DFT results

an O vacancy near the interface of amorphous HfO2 on amorphous InGa3Zn2O8, 4.4 Å into the amorphous HfO2 from interface 1, at a site bonded to 3 Hf | TASK (remark: one site in one model; one charge is only metastable; the glass itself may hold the carrier; the same calculation in HSE06 missed its lab check) | Et − Ev (+1/0), a-InGa₃Zn₂O₈ 3.67 eV
oxygen vacancy (V_O) close to the interface between amorphous Al₂O₃ and amorphous InGa₃Zn₂O₈, 5.2 Å into the amorphous Al2O3 from interface 1 | DFT-HSE06 (remark: one site in one model; one charge is only metastable; this method missed its lab check) | Et − Ev (+1/0), a-InGa₃Zn₂O₈ 3.63 eV